crystal; case; method; remark; Bader charge of C (ground state) [e]; Bader charge of C (with the core hole, counting its charge) [e]; adsorbate's gain of Bader electrons with the core hole (which overstates the charge transfer); range of the initial-state C 1s shifts over the like atoms (highest less lowest) [eV]
amorphous SiO2 surface with OH at an areal density of 4.1 nm⁻²; "C atom (in a molecule with no bond to the surface; bonded to 3 H and C; C-C 1.53 Å; one of 2 alike) of intact adsorbed Zr(NEtMe)4, surface concentration Γ = 0.69 nm⁻²"; r²SCAN on r²SCAN+rVV10 geometries; "one small patch, and a learned potential made the glass; the surface is metastable, as it has a lower form; at best metastable, as a reacted form is lower"; 0.08; -1.07; 0.06; 0.08